Within PBEsol, ZnCuY (P-62m) is found to have a bulk modulus of 87 GPa.
Within PET-MAD-S 1.6 (machine-learned potential), neutral Sb on the Ge site in Ti5Ge2Sb (I4/mcm) (32-atom cell, chemical potentials of the pure elements) is found to have a defect formation energy of 0.87 eV.